- Au$_{3}$HfTe$_{4}$ (space group P$\bar{4}$3m, No. 215): r2SCAN+rVV10 gold electric field gradient (V$_{zz}$) -8.77 ×10²¹ V/m², quadrupole asymmetry parameter for gold 0.00, Au NQCC (absolute value) 116 MHz, highest nuclear quadrupole resonance frequency of gold 58.0 MHz